Simulation summary

Within PET-OMAD-S+D3(BJ) (machine-learned potential), BaZnO$_2$ (Cmcm, no. 63) ((010) biaxial strain, ε = -1%) is found to have an energy difference ΔE with respect to the unstrained lattice of 1.727 meV/atom and a mean in-plane stress σ$_∥$ (positive = tensile) of -1.870 GPa.
Within r2SCAN-L, ordered Sn$_{0.25}$Si$_{0.75}$ (Cm, no. 8) ((001) biaxial strain, ε = -1.5%) is found to have an energy difference ΔE with respect to the unstrained lattice of 4.892 meV/atom and a mean in-plane stress σ$_∥$ (positive = tensile) of -2.456 GPa.
Within PBEsol, Ge$_2$SiN$_4$ (Imma, no. 74) ((001) biaxial strain, ε = -2.25%) is found to have an energy difference ΔE with respect to the unstrained lattice of 14.14 meV/atom and a mean in-plane stress σ$_∥$ (positive = tensile) of -11.11 GPa.
Within SevenNet-0 (machine-learned potential), SiSn (P3m1) (+2.4% biaxial strain in the (10-10) plane, other dimensions held) is found to have an energy difference ΔE with respect to the unstrained lattice of 10.35 meV/atom and a mean in-plane stress σ$_∥$ (positive = tensile) of 2.466 GPa.